Calculations on a chlorine substitutional on phosphorus in cubic InP [F-43m] (q = +2) with DFT-HSE06 yield a Cl–In distance to the 4 nearest In neighbors of 2.87 Å and a longitudinal force constant ΦL(Cl–In) for the 4 In atoms nearest to Cl of -0.1 eV/Å².